Relaxed structures from a DFT study of Ga on Si's site next to interstitial K in SiO2 (P3221)

They can include metastable forms and reference structures, such as a clean host or a free molecule. Learned potentials proposed many of the starting structures, and made any amorphous part.

A periodic cell (GaKO96Si47, charge +1, net moment 1 μB), relaxed in HSE06:
145
Lattice="-12.4556 4.3147 0 -2.4911 -12.9442 0 7.4733 4.3147 10.9336" pbc="T T T"
Si -6.243 -10.735 0.036
Si -8.62 -6.411 0.026
Si -1.431 -2.284 0.019
Si -6.146 -2.136 0.002
Si -8.589 2.211 0.038
Si -13.334 -6.117 0.093
Si -11.139 -2.09 0.091
O -4.702 -10.585 0.53
O -2.243 -6.201 0.589
O 0.009 -1.754 0.579
O -7.199 -6.123 0.719
O -9.724 -1.824 0.806
O -4.75 -1.843 0.755
O -9.918 1.846 0.867
O -2.156 -10.97 0.963
O -12.079 -5.801 1.016
O -7.316 2.343 0.997
O -9.681 -6.896 1.144
O -4.73 -6.856 1.145
O -7.231 -2.607 1.096
O -12.221 -2.519 1.206
O -2.332 -2.756 1.251
O -4.719 2.01 1.304
Si -3.607 -10.822 1.701
Si -11.293 2.095 1.65
Si -1.236 -6.55 1.796
Si -6.152 -6.572 1.854
Si -8.6 -2.268 1.869
Si -3.712 -2.247 1.914
Si -11.016 -6.56 1.975
Si -6.137 2.119 2.065
O 0.697 -3.581 2.365
O -1.483 0.727 2.418
O -11.651 -7.934 2.52
O -6.667 -7.897 2.603
O -1.723 -7.862 2.584
O -9.053 -3.589 2.673
O -3.601 -9.639 2.784
O -1.233 -5.305 2.815
O -4.267 -3.481 2.76
O 1.371 -1.069 2.753
O -8.367 -1.047 2.892
O -3.44 -0.982 2.869
O -6.415 0.743 2.864
O -6.04 -5.399 2.959
O -6.103 3.36 3.102
O -10.727 -5.563 3.192
Si -0.244 -4.244 3.501
Si -2.465 0.107 3.546
Si -2.687 -8.606 3.631
Si -10.159 4.287 3.565
Si -7.588 -8.514 3.778
Si -9.982 -4.276 3.796
Si -5.164 -4.332 3.764
Si -7.534 0.006 3.764
O -1.118 -3.102 4.225
O 1.299 1.05 4.228
O -3.377 1.259 4.199
O -11.076 -3.22 4.323
O -3.653 -7.574 4.409
O -8.544 1.089 4.38
O -8.409 -7.349 4.54
O -6.159 -3.299 4.536
O 0.664 -4.992 4.591
O -1.777 -9.386 4.705
O -1.557 -0.566 4.694
O -9.283 3.568 4.712
O -4.217 -5.039 4.846
O -4.148 3.695 4.853
O -9.061 -4.812 5.02
O -6.767 -0.757 4.976
Si 1.228 -6.29 5.348
Si -1.116 -1.962 5.361
Si 1.217 2.183 5.372
Si -3.656 2.271 5.422
Si -3.725 -6.41 5.528
Si -8.693 2.273 5.467
Si -6.147 -2.088 5.582
Si -8.643 -6.229 5.684
O 0.335 -1.83 6.036
O -9.795 -1.585 5.951
O 2.686 2.373 5.999
O -7.255 2.604 6.124
O -2.276 -6.169 6.172
O -4.72 -1.804 6.23
O -2.305 2.508 6.256
O -4.804 1.651 6.374
O 0.241 -6.752 6.546
O -7.276 -5.947 6.503
O -2.163 -2.355 6.516
O 0.199 1.743 6.54
O 2.77 -2.517 6.647
O -4.77 -6.798 6.695
O -7.295 6.221 6.716
O -7.147 -2.726 6.782
Si 1.293 -2.296 7.248
Si 3.633 1.968 7.234
Si -6.145 2.067 7.167
Si -1.18 -6.582 7.278
Ga -8.979 -2.337 7.303
Si -3.55 -2.189 7.281
Si -1.18 2.052 7.312
Si -6.106 -6.427 7.504
O 0.783 -3.67 7.922
O 3.229 0.547 7.876
O -6.696 0.763 7.936
O -1.58 -7.969 7.991
O -3.869 -3.608 7.969
O 2.877 -8.129 8.11
O -1.622 0.71 8.077
O -5.813 3.222 8.232
O -4.09 5.221 8.307
O -1.098 -5.428 8.403
O 1.313 -1.16 8.393
O -3.505 -1.058 8.418
O 3.423 3.081 8.396
O -0.999 3.231 8.39
O -5.825 -5.211 8.568
O -8.14 -1.357 8.577
Si -0.113 -4.35 9.079
Si 2.335 -0.106 9.057
Si -7.428 -0.016 9.131
Si -0.023 4.285 9.111
Si -4.699 -4.209 9.194
Si -2.562 0.009 9.175
Si 4.377 4.114 9.157
Si -5.059 4.275 9.17
K -7.725 -3.875 9.831
O -1.003 -3.248 9.842
O 1.492 1.021 9.832
O -0.916 5.403 9.844
O 3.92 -3.412 9.86
O -3.514 1.072 9.909
O -6.191 5.17 9.892
O 1.092 -7.713 10.004
O -5.446 -3 9.991
O 0.857 -5.093 10.139
O 3.3 -0.857 10.107
O -3.788 -4.989 10.243
O -6.315 -0.497 10.213
O 5.302 3.266 10.213
O 0.869 3.545 10.226
O -1.652 -0.735 10.273
O -4.156 3.567 10.291
Si 3.779 -2.172 10.893

A periodic cell (GaKO96Si47), relaxed in HSE06:
145
Lattice="-12.4556 4.3147 0 -2.4911 -12.9442 0 7.4733 4.3147 10.9336" pbc="T T T"
Si -6.179 -10.694 0.036
Si -11.176 -2.174 0.047
Si -8.587 -6.424 0.053
Ga -13.282 -5.938 0.076
O -4.685 -10.475 0.599
O -2.242 -6.106 0.637
O -12.453 2.456 0.568
O -7.135 -6.116 0.682
O -4.775 -1.825 0.722
O -9.771 -1.87 0.771
O -9.899 1.85 0.866
O -7.293 2.318 0.899
O -11.785 -5.61 0.958
O -2.376 -2.763 1.147
O -7.258 -2.553 1.063
O -2.154 -10.92 1.174
O -9.548 -6.932 1.243
O -4.685 -6.803 1.19
O -12.252 -2.607 1.162
O -4.71 1.928 1.236
Si -11.28 2.065 1.644
Si -3.612 -10.784 1.789
Si -1.231 -6.581 1.801
Si -8.639 -2.277 1.838
Si -6.135 -6.577 1.857
Si -3.745 -2.298 1.864
Si -10.947 -6.511 1.954
Si -6.134 2.063 1.98
O -11.698 -7.87 2.424
O -11.661 0.703 2.41
O -1.589 0.724 2.387
O -6.642 -7.943 2.542
O -1.796 -7.889 2.545
O -9.045 -3.626 2.617
O -4.294 -3.566 2.665
O 1.333 -1.036 2.686
O -6.45 0.686 2.762
O -3.699 -9.66 2.948
O -1.069 -5.402 2.894
O -8.448 -1.06 2.877
O -3.455 -1.077 2.866
O -6.079 -5.441 3.003
O -6.078 3.295 3.026
O -10.659 -5.628 3.279
Si -2.492 0.034 3.525
Si -10.19 4.341 3.468
Si -0.086 -4.322 3.566
Si -7.559 -8.584 3.706
Si -2.712 -8.601 3.66
Si -7.552 -0.016 3.713
Si -9.883 -4.329 3.801
Si -5.197 -4.327 3.752
O -3.417 1.129 4.248
O 1.273 1.077 4.181
O -0.974 -3.205 4.303
O -8.536 1.108 4.313
O -3.623 -7.526 4.437
O -10.909 -3.252 4.422
O -8.375 -7.428 4.481
O -6.169 -3.278 4.485
O 0.886 -5.035 4.644
O -1.51 -0.646 4.604
O -9.311 3.594 4.6
O -1.75 -9.348 4.72
O -4.234 -5.008 4.847
O -4.124 3.611 4.778
O -6.791 -0.773 4.911
O -8.891 -4.854 4.962
Si 1.201 2.185 5.345
Si -1.109 -2.002 5.365
Si -3.697 2.196 5.416
Si -8.711 2.315 5.369
Si -3.704 -6.356 5.543
Si 1.329 -6.355 5.456
Si -8.561 -6.292 5.613
Si -6.275 -2.127 5.609
O 2.666 2.329 5.991
O -7.285 2.707 6.022
O 0.277 -1.766 6.14
O -2.246 -6.08 6.161
O -4.836 -1.854 6.27
O -9.761 -1.735 6.266
O -4.894 1.623 6.332
O -2.376 2.436 6.299
O -2.252 -2.387 6.412
O 0.228 -6.8 6.539
O -7.209 -6.07 6.454
O 2.746 -2.482 6.542
O 0.159 1.728 6.486
O -7.261 6.21 6.614
O -4.699 -6.803 6.732
O -7.323 -2.606 6.745
Si -6.247 2.066 7.088
Si -3.614 -2.265 7.239
Si 3.696 2.038 7.181
Si -1.182 -6.556 7.269
Si 1.328 -2.245 7.264
Si -1.2 1.998 7.307
Si -8.75 -2.252 7.405
Si -6.073 -6.495 7.509
O -6.949 0.786 7.754
O -3.864 -3.728 7.867
O -1.643 -7.936 7.957
O 0.83 -3.614 7.957
O 3.327 0.695 7.988
O 3.136 -7.916 8.139
O -1.595 0.644 8.077
O -5.867 3.166 8.198
O 3.595 3.313 8.183
O -4.058 5.115 8.262
O -1.029 -5.417 8.396
O -3.466 -1.155 8.395
O 1.456 -1.106 8.396
O -0.988 3.181 8.38
O 3.93 -5.465 8.559
O -5.86 -5.288 8.579
Si 2.062 -8.72 9.07
Si -0.077 -4.322 9.091
Si -4.73 -4.221 9.131
Si 2.374 0.009 9.101
Si -7.638 0.128 9.065
Si -5.07 4.205 9.117
Si -0.067 4.297 9.077
Si -2.556 -0.071 9.159
O 3.796 -3.123 9.746
O -0.997 -3.244 9.845
O -5.447 -2.988 9.818
O -3.521 1.016 9.846
O 1.424 1.128 9.757
O -6.191 5.132 9.816
O -1.002 5.385 9.795
O 1.265 -7.643 9.948
O -6.526 -0.26 10.114
O 5.388 3.244 10.076
O 0.872 -5.051 10.172
O -3.797 -4.998 10.187
K -7.652 -3.845 10.182
O 0.863 3.631 10.214
O -1.646 -0.761 10.292
O 3.273 -0.633 10.275
O -4.207 3.488 10.261
Si 3.772 -2.025 10.925
Si 6.045 1.988 10.875
Si 1.293 2.246 10.908
Si -1.131 6.53 10.917

A periodic cell (GaKO96Si47, charge +1, net moment 1 μB), relaxed in DD-r2SCAN (41.7% exact exchange):
145
Lattice="-12.2604 4.2471 0 -2.4521 -12.7414 0 7.3562 4.2471 10.7833" pbc="T T T"
Si -6.124 -10.54 0.033
Si -8.469 -6.279 0.028
Si -8.446 2.202 0.016
Si -13.122 -5.971 0.087
Si -10.959 -2.034 0.077
O -4.591 -10.401 0.508
O -12.215 2.502 0.525
O -2.166 -6.047 0.57
O -7.031 -6.028 0.669
O -9.528 -1.8 0.74
O -4.629 -1.814 0.682
O -11.828 -5.694 0.946
O -9.711 1.805 0.903
O -7.131 2.31 0.895
O -2.079 -10.776 1.007
O -7.068 -2.554 1.121
O -9.47 -6.78 1.177
O -4.601 -6.736 1.182
O -2.248 -2.73 1.246
O -11.994 -2.477 1.211
O -4.592 1.936 1.308
Si -11.11 2.031 1.623
Si -3.542 -10.669 1.697
Si -6.045 -6.504 1.832
Si -1.205 -6.466 1.776
Si -8.465 -2.269 1.835
Si -10.836 -6.472 1.941
Si -3.646 -2.257 1.859
Si -6.025 2.042 2.01
O 0.66 -3.573 2.299
O -1.489 0.661 2.339
O -11.501 -7.84 2.424
O -6.588 -7.838 2.514
O -1.733 -7.795 2.48
O -8.951 -3.602 2.57
O -4.232 -3.524 2.607
O 1.313 -1.091 2.745
O -6.364 0.664 2.75
O -3.58 -9.543 2.82
O -1.215 -5.29 2.857
O -8.298 -1.1 2.911
O -3.415 -1.042 2.871
O -5.992 -5.388 2.982
O -6.027 3.242 3.075
O -10.62 -5.509 3.186
Si -0.249 -4.183 3.471
Si -2.458 0.084 3.485
Si -10.029 4.224 3.501
Si -2.668 -8.466 3.585
Si -7.495 -8.402 3.71
Si -5.107 -4.277 3.685
Si -9.862 -4.218 3.732
Si -7.465 -0.003 3.699
O -1.111 -3.02 4.144
O 1.256 1.081 4.122
O -3.364 1.249 4.089
O -10.917 -3.127 4.23
O -3.605 -7.397 4.317
O -8.445 1.112 4.268
O -8.306 -7.222 4.428
O -6.07 -3.188 4.384
O 0.67 -4.855 4.584
O -1.753 -9.185 4.68
O -1.558 -0.523 4.659
O -9.153 3.56 4.665
O -4.162 -4.897 4.805
O -4.104 3.651 4.807
O -6.679 -0.693 4.93
O -8.94 -4.715 4.953
Si 1.247 -6.164 5.283
Si -1.083 -1.909 5.291
Si -3.587 2.234 5.331
Si 1.218 2.175 5.289
Si -3.637 -6.262 5.45
Si -6.015 -2.02 5.445
Si -8.55 2.262 5.378
Si -8.496 -6.124 5.585
O -9.567 -1.581 5.844
O 0.368 -1.782 5.933
O 2.695 2.332 5.872
O -2.176 -6.045 6.041
O -7.101 2.549 5.996
O -4.608 -1.761 6.105
O -2.215 2.453 6.107
O -7.109 -5.846 6.344
O -4.684 1.595 6.309
O 0.304 -6.631 6.501
O -2.085 -2.327 6.461
O 0.253 1.712 6.476
O -4.63 -6.658 6.642
O 2.76 -2.475 6.57
O -7.138 6.11 6.644
O -6.983 -2.721 6.658
Si 3.594 1.917 7.121
Si -6.044 1.978 7.059
Si -1.136 -6.487 7.174
Ga -8.83 -2.287 7.249
Si 1.287 -2.274 7.15
Si -3.483 -2.177 7.178
Si -1.143 1.992 7.198
Si -6 -6.334 7.389
O 3.164 0.51 7.746
O -1.574 -7.876 7.831
O -3.854 -3.593 7.811
O 0.753 -3.644 7.781
O -6.63 0.675 7.772
O -1.616 0.651 7.919
O 2.855 -8.052 7.958
O -4.051 5.091 8.113
O -5.746 3.091 8.16
O -1.096 -5.377 8.328
O 1.288 -1.179 8.317
O -3.465 -1.092 8.341
O 3.352 3.012 8.278
O -1.005 3.141 8.297
O -5.784 -5.151 8.485
O -8.101 -1.339 8.555
Si 2.265 -0.08 8.94
Si -0.135 -4.269 8.96
Si -7.375 -0.004 9.013
Si -2.543 0.01 9.046
Si 4.3 4.048 9.012
Si -5.004 4.194 9.022
Si -0.055 4.231 8.968
Si -4.671 -4.126 9.061
O 1.404 1.072 9.629
O -0.945 5.377 9.631
O 3.837 -3.242 9.681
O -1.022 -3.143 9.662
O -3.491 1.099 9.718
O -6.127 5.115 9.689
O 1.086 -7.531 9.802
K -7.649 -3.767 9.773
O -5.4 -2.887 9.795
O 0.818 -4.952 10.056
O -3.774 -4.852 10.14
O 3.204 -0.738 10.055
O -6.267 -0.419 10.115
O 5.187 3.231 10.101
O 0.819 3.557 10.125
O -1.644 -0.669 10.178
O -4.11 3.562 10.178
Si 3.733 -2.066 10.762
Si 5.954 1.999 10.782
Si 1.307 2.183 10.772

A periodic cell (GaKO96Si47), relaxed in DD-r2SCAN (41.7% exact exchange):
145
Lattice="-12.2604 4.2471 0 -2.4521 -12.7414 0 7.3562 4.2471 10.7833" pbc="T T T"
Si -6.069 -10.498 0.048
Si -10.992 -2.114 0.047
Si -8.444 -6.297 0.064
Ga -13.074 -5.828 0.09
O -12.222 2.441 0.522
O -4.568 -10.311 0.572
O -2.186 -6.001 0.59
O -6.985 -6.023 0.655
O -9.573 -1.846 0.727
O -4.655 -1.79 0.663
O -7.117 2.288 0.835
O -11.556 -5.527 0.908
O -9.698 1.813 0.917
O -7.093 -2.511 1.103
O -2.082 -10.758 1.218
O -4.579 -6.705 1.211
O -2.293 -2.705 1.172
O -12.034 -2.549 1.175
O -9.357 -6.818 1.271
O -4.584 1.891 1.268
Si -11.103 2.02 1.625
Si -3.545 -10.637 1.788
Si -6.032 -6.499 1.846
Si -1.22 -6.49 1.77
Si -8.496 -2.273 1.822
Si -3.684 -2.277 1.835
Si -10.772 -6.424 1.933
Si -6.023 2.006 1.957
O -11.528 0.656 2.337
O -1.589 0.672 2.336
O -11.54 -7.772 2.363
O -6.562 -7.859 2.494
O -1.798 -7.803 2.467
O -8.933 -3.627 2.546
O -4.267 -3.552 2.574
O 1.282 -1.057 2.702
O -6.384 0.629 2.686
O -1.108 -5.346 2.889
O -8.356 -1.099 2.9
O -3.445 -1.092 2.873
O -3.669 -9.544 2.953
O -6.012 -5.4 3.011
O -6.009 3.203 3.026
O -10.554 -5.556 3.265
Si -10.057 4.278 3.431
Si -0.144 -4.239 3.513
Si -2.503 0.043 3.486
Si -2.696 -8.458 3.614
Si -7.48 -8.444 3.671
Si -9.782 -4.256 3.747
Si -5.147 -4.253 3.701
Si -7.469 -0.021 3.672
O 1.222 1.096 4.107
O -3.422 1.171 4.134
O -1.017 -3.087 4.185
O -8.436 1.124 4.222
O -3.588 -7.355 4.347
O -10.784 -3.144 4.309
O -8.292 -7.27 4.391
O -6.104 -3.179 4.388
O 0.808 -4.897 4.625
O -1.556 -0.574 4.615
O -9.175 3.585 4.58
O -1.741 -9.158 4.694
O -4.183 -4.872 4.815
O -4.105 3.603 4.779
O -8.816 -4.737 4.932
O -6.703 -0.711 4.891
Si -1.099 -1.941 5.295
Si -3.633 2.187 5.346
Si 1.199 2.179 5.279
Si -8.569 2.298 5.303
Si 1.3 -6.217 5.377
Si -8.431 -6.164 5.543
Si -3.633 -6.217 5.471
Si -6.17 -2.068 5.538
O 2.678 2.301 5.862
O -7.13 2.637 5.924
O -2.168 -5.97 6.05
O 0.314 -1.739 6.004
O -9.57 -1.689 6.125
O -4.72 -1.825 6.153
O -2.274 2.395 6.15
O -7.052 -5.947 6.312
O -4.762 1.583 6.305
O -2.163 -2.372 6.388
O 0.269 -6.688 6.5
O 2.735 -2.439 6.492
O 0.223 1.714 6.457
O -7.108 6.117 6.589
O -4.584 -6.679 6.673
O -7.18 -2.564 6.686
Si -6.139 1.987 7.009
Si 3.639 1.983 7.086
Si -1.157 -6.471 7.181
Si -3.548 -2.256 7.152
Si 1.303 -2.229 7.162
Si -1.166 1.948 7.21
Si -8.623 -2.23 7.288
Si -5.976 -6.401 7.401
O -6.852 0.708 7.634
O -3.841 -3.712 7.742
O -1.648 -7.853 7.812
O 0.78 -3.595 7.814
O 3.234 0.636 7.841
O -1.598 0.595 7.93
O 3.035 -7.821 7.97
O 3.478 3.219 8.107
O -4.039 4.997 8.08
O -5.817 3.053 8.151
O -1.041 -5.377 8.339
O -3.43 -1.182 8.329
O 1.379 -1.122 8.314
O -1.017 3.1 8.309
O 3.822 -5.411 8.47
O -5.806 -5.234 8.504
Si 1.982 -8.581 8.939
Si -7.567 0.119 8.948
Si -0.107 -4.25 8.978
Si -4.697 -4.15 9.017
Si -2.539 -0.07 9.043
Si 2.288 0.008 8.976
Si -5.02 4.135 8.993
Si -0.105 4.235 8.955
O 3.69 -3.035 9.576
O -5.403 -2.898 9.646
O 1.359 1.152 9.589
O -1.02 5.356 9.617
O -1.016 -3.15 9.684
O -3.497 1.035 9.681
O -6.122 5.083 9.657
O 1.22 -7.472 9.781
K -7.602 -3.691 10.022
O -6.496 -0.235 10.035
O 5.271 3.225 9.962
O -3.776 -4.865 10.104
O 0.838 -4.916 10.086
O 0.807 3.617 10.117
O -1.629 -0.698 10.195
O 3.173 -0.588 10.169
O -4.145 3.485 10.152
Si 5.957 1.984 10.726
Si 3.704 -1.973 10.775
Si 1.276 2.236 10.76
Si -1.104 6.454 10.774

A periodic cell (GaKO96Si47, charge +1, net moment 1 μB), relaxed in r2SCAN:
145
Lattice="-12.2978 4.2601 0 -2.4596 -12.7802 0 7.3787 4.2601 10.8319" pbc="T T T"
Si -6.139 -10.556 0.024
Si -8.489 -6.27 0.021
Si -1.416 -2.228 0.018
Si -8.462 2.205 0.025
Si -13.146 -6.005 0.081
Si -10.984 -2.016 0.067
O -4.576 -10.424 0.465
O -2.15 -6.067 0.54
O -12.245 2.525 0.537
O -7.029 -6.012 0.653
O -9.532 -1.782 0.718
O -4.636 -1.817 0.672
O -11.843 -5.688 0.935
O -9.722 1.814 0.946
O -7.112 2.289 0.877
O -2.066 -10.842 1.013
O -9.473 -6.799 1.194
O -4.598 -6.754 1.209
O -7.077 -2.593 1.151
O -12.004 -2.492 1.224
O -2.254 -2.756 1.275
O -4.562 1.924 1.338
Si -3.549 -10.718 1.691
Si -11.144 2.033 1.652
Si -6.068 -6.517 1.846
Si -1.198 -6.497 1.775
Si -8.496 -2.286 1.847
Si -10.864 -6.498 1.946
Si -3.67 -2.269 1.88
Si -6.021 2.018 2.025
O 0.66 -3.609 2.312
O -1.511 0.639 2.328
O -11.54 -7.892 2.397
O -6.621 -7.881 2.494
O -1.727 -7.856 2.454
O -9.011 -3.64 2.558
O -4.281 -3.546 2.622
O -3.604 -9.59 2.834
O 1.29 -1.106 2.802
O -6.36 0.62 2.759
O -1.249 -5.323 2.879
O -3.455 -1.05 2.91
O -6.043 -5.418 3.035
O -8.342 -1.123 2.951
O -6.056 3.226 3.105
O -10.685 -5.551 3.228
Si -0.277 -4.197 3.495
Si -2.484 0.09 3.506
Si -10.059 4.244 3.519
Si -2.678 -8.494 3.588
Si -7.528 -8.427 3.719
Si -5.155 -4.283 3.736
Si -7.483 -0.018 3.733
Si -9.925 -4.234 3.751
O -1.159 -3.014 4.146
O 1.262 1.117 4.125
O -3.399 1.276 4.096
O -10.997 -3.132 4.234
O -3.626 -7.392 4.29
O -8.475 1.134 4.259
O -8.36 -7.229 4.42
O -6.127 -3.178 4.433
O 0.634 -4.851 4.644
O -1.762 -9.18 4.724
O -1.564 -0.493 4.699
O -9.163 3.607 4.704
O -4.109 3.703 4.845
O -4.183 -4.887 4.863
O -8.989 -4.707 4.994
O -6.706 -0.677 4.999
Si 1.236 -6.182 5.316
Si -1.081 -1.902 5.313
Si 1.242 2.205 5.319
Si -8.559 2.28 5.396
Si -3.577 2.27 5.356
Si -3.639 -6.281 5.467
Si -8.519 -6.134 5.606
Si -6.071 -2.029 5.568
O -9.587 -1.569 5.837
O 0.408 -1.786 5.914
O 2.739 2.376 5.887
O -2.158 -6.061 6.049
O -7.087 2.572 6.001
O -4.578 -1.762 6.09
O -2.165 2.492 6.09
O -7.102 -5.856 6.34
O -4.646 1.629 6.387
O -2.044 -2.327 6.531
O 0.299 1.711 6.534
O 0.323 -6.678 6.565
O 2.803 -2.489 6.614
O -4.618 -6.729 6.671
O -7.132 6.112 6.698
O -6.969 -2.677 6.793
Si -6.048 1.992 7.095
Si -1.141 -6.52 7.218
Ga -8.785 -2.388 7.168
Si 1.3 -2.293 7.166
Si -3.484 -2.189 7.205
Si 3.617 1.921 7.158
Si -1.132 1.987 7.221
Si -6.006 -6.381 7.405
O 0.754 -3.68 7.787
O -3.845 -3.637 7.819
O 3.165 0.491 7.755
O -6.643 0.652 7.774
O -1.599 -7.927 7.859
O -1.634 0.619 7.903
O 2.87 -8.112 7.974
O -4.083 5.063 8.101
O 3.351 3 8.346
O -5.824 3.081 8.255
O -1.121 -5.405 8.391
O 1.267 -1.198 8.356
O -3.505 -1.111 8.401
O -1.036 3.117 8.366
O -5.781 -5.212 8.537
O -8.181 -1.335 8.566
Si -0.147 -4.272 8.996
Si 2.255 -0.081 8.968
Si -7.391 0.008 9.038
Si -0.08 4.233 9.019
Si -4.661 -4.159 9.09
Si -2.566 0.018 9.072
Si 4.303 4.073 9.056
Si -5.047 4.219 9.07
O 3.828 -3.258 9.707
O -1.04 -3.115 9.676
O -3.517 1.144 9.718
O 1.377 1.079 9.655
O -6.174 5.181 9.71
O -0.994 5.39 9.664
O 1.053 -7.518 9.805
K -7.647 -3.792 9.756
O -5.396 -2.905 9.823
O 0.813 -4.921 10.131
O 3.212 -0.727 10.1
O -6.29 -0.431 10.147
O -3.749 -4.854 10.2
O -1.655 -0.624 10.238
O 5.185 3.297 10.203
O 0.804 3.583 10.202
O -4.138 3.62 10.254
Si 3.743 -2.066 10.811
Si 1.302 2.186 10.827

A periodic cell (GaKO96Si47), relaxed in r2SCAN:
145
Lattice="-12.2978 4.2601 0 -2.4596 -12.7802 0 7.3787 4.2601 10.8319" pbc="T T T"
Si -6.079 -10.515 0.048
Si -11.014 -2.098 0.039
Si -8.466 -6.299 0.064
Ga -13.121 -5.845 0.09
O -12.23 2.457 0.513
O -4.557 -10.334 0.56
O -6.983 -6.033 0.641
O -2.175 -6.001 0.575
O -4.645 -1.781 0.646
O -9.569 -1.835 0.702
O -7.098 2.323 0.792
O -11.569 -5.543 0.876
O -9.69 1.802 0.967
O -7.085 -2.535 1.142
O -4.571 -6.743 1.233
O -2.272 -2.719 1.205
O -12.044 -2.552 1.192
O -2.065 -10.827 1.253
O -9.364 -6.843 1.294
O -4.567 1.879 1.294
Si -11.126 2.012 1.645
Si -3.551 -10.688 1.805
Si -1.219 -6.516 1.773
Si -8.52 -2.296 1.833
Si -3.693 -2.297 1.844
Si -10.81 -6.455 1.932
Si -6.046 -6.535 1.856
Si -6.035 2 1.954
O -11.58 -7.824 2.349
O -11.566 0.623 2.334
O -1.612 0.643 2.333
O -1.796 -7.86 2.446
O -6.586 -7.918 2.486
O -8.981 -3.674 2.528
O -4.287 -3.605 2.547
O -6.425 0.597 2.652
O 1.268 -1.084 2.754
O -1.137 -5.383 2.928
O -8.414 -1.133 2.949
O -3.489 -1.121 2.924
O -3.692 -9.595 2.99
O -6.051 -5.445 3.052
O -6.047 3.187 3.056
O -10.636 -5.584 3.288
Si -0.165 -4.252 3.533
Si -2.536 0.04 3.511
Si -10.089 4.288 3.456
Si -2.702 -8.485 3.626
Si -7.517 -8.476 3.687
Si -5.17 -4.272 3.713
Si -7.505 -0.026 3.684
Si -9.846 -4.27 3.756
O 1.214 1.112 4.121
O -3.47 1.191 4.134
O -1.052 -3.073 4.175
O -8.482 1.138 4.222
O -3.607 -7.357 4.335
O -10.853 -3.133 4.3
O -8.354 -7.284 4.384
O -6.138 -3.171 4.379
O -9.185 3.625 4.628
O -1.734 -9.156 4.735
O 0.791 -4.879 4.682
O -1.58 -0.545 4.672
O -4.127 3.64 4.83
O -4.189 -4.857 4.853
O -6.708 -0.681 4.923
O -8.874 -4.733 4.963
Si -1.096 -1.936 5.32
Si 1.223 2.201 5.308
Si -8.581 2.309 5.333
Si 1.304 -6.226 5.404
Si -3.633 2.206 5.375
Si -3.631 -6.227 5.489
Si -8.459 -6.177 5.559
Si -6.172 -2.062 5.555
O 2.73 2.322 5.862
O -7.116 2.635 5.941
O 0.35 -1.735 5.995
O -2.144 -5.981 6.059
O -9.572 -1.683 6.125
O -2.233 2.42 6.136
O -4.697 -1.825 6.152
O -7.044 -5.947 6.29
O -4.73 1.58 6.383
O 2.773 -2.454 6.548
O -2.125 -2.4 6.455
O 0.271 1.725 6.523
O 0.299 -6.723 6.564
O -4.572 -6.716 6.708
O -7.172 -2.575 6.725
O -7.097 6.122 6.653
Si -6.143 1.97 7.057
Si 3.662 1.978 7.122
Si -1.154 -6.502 7.221
Si -3.543 -2.276 7.188
Si 1.312 -2.242 7.191
Si -1.155 1.953 7.241
Si -8.64 -2.244 7.312
Si -5.993 -6.43 7.412
O -6.86 0.663 7.658
O -1.657 -7.904 7.835
O -3.849 -3.753 7.761
O 0.775 -3.629 7.826
O -1.601 0.574 7.935
O 3.239 0.609 7.858
O 3.048 -7.872 7.978
O -4.071 4.983 8.063
O -5.87 3.031 8.235
O 3.464 3.213 8.162
O -1.066 -5.41 8.406
O -3.452 -1.199 8.385
O 1.351 -1.136 8.368
O -1.052 3.1 8.372
O 3.815 -5.445 8.526
O -5.847 -5.267 8.544
Si 1.978 -8.603 8.976
Si -0.12 -4.258 9.021
Si -4.734 -4.158 9.047
Si 2.276 0.01 9.017
Si -7.601 0.115 8.995
Si -5.049 4.15 9.031
Si -0.124 4.253 9.002
Si -2.551 -0.063 9.08
O 3.68 -3.023 9.592
O -5.452 -2.872 9.63
O 1.337 1.177 9.613
O -1.052 5.404 9.634
O -1.046 -3.134 9.704
O -3.523 1.065 9.694
O -6.162 5.12 9.68
O 1.204 -7.464 9.794
O 5.273 3.259 10.038
K -7.641 -3.682 10.064
O -6.54 -0.206 10.125
O 0.838 -4.892 10.16
O -3.822 -4.84 10.184
O 3.168 -0.565 10.237
O -4.148 3.54 10.213
O 0.787 3.656 10.197
O -1.627 -0.661 10.26
Si 3.716 -1.971 10.821
Si 5.984 2.002 10.782
Si 1.281 2.253 10.815
Si -1.105 6.492 10.823
